Q: What does r²SCAN with spin-orbit coupling give for HfIn4C4 (space group P-3m1)?
A: The signed inversion gap at the r2SCAN level (positive if normal, negative if inverted) is -0.08 eV.

Task: estimate the r²SCAN with spin-orbit coupling result for Cs5Bi2 (space group R-3m).
Answer: signed inversion gap at the r2SCAN level (positive if normal, negative if inverted) 0.00 eV

Task: estimate the r²SCAN with spin-orbit coupling result for triclinic CaSb3 (space group P-1, no. 2).
Answer: signed inversion gap at the r2SCAN level (positive if normal, negative if inverted) -0.20 eV

Q: What does r²SCAN with spin-orbit coupling give for zinc-blende GaBi (space group F-43m)?
A: The signed inversion gap at the r2SCAN level (positive if normal, negative if inverted) is -2.05 eV.